Simulation summary

r²SCAN+rVV10 run on Sc-doped polar orthorhombic HfO2 (Pca2₁) with Sc on 6.25% of cation sites and charge-compensating vacancies on 1.56% of O sites, (111) film, -1% biaxial strain, one Hf30Sc2O63 SQS (remark: not checked against measurements) finished: mean static dielectric constant at fixed strain = 20.1, out-of-plane static dielectric constant at fixed strain = 20.6, tr(ε_∞)/3 = 4.70, static dielectric constant along the long a axis at fixed strain = 18.0, ε_22^S (static) = 21.3, κ along the polar axis c (static, fixed strain) = 21.1